Calculated properties

We ran MACE-MPA-0 (machine-learned potential) on ordered Sr5Mg0.5Cd0.5 (space group I4/mmm, #139) (on the lattice of Ca10MgCd) and found that its lowest optical phonon at the zone centre (negative if imaginary) is 44.01 cm⁻¹.

We ran PBEsol on Bi2TaNbO8 (space group P2, #3) and found that its lowest optical phonon at the zone centre (negative if imaginary) is 63.94 cm⁻¹, its mean electronic relative permittivity is 6.658 and its long-wavelength refractive index (mean over directions) is 2.580.

We ran PBEsol on PdAl2 (space group Fm-3m, #225) (+4.5% shear strain between [110] and [001]) and found that its lowest optical phonon at the zone centre (negative if imaginary) is 235.2 cm⁻¹.

We ran PBEsol on Sc4Au3In (space group R-3m, #166) (+2% biaxial strain in the (10-10) plane, other dimensions held) and found that its lowest optical phonon at the zone centre (negative if imaginary) is 11.16 cm⁻¹.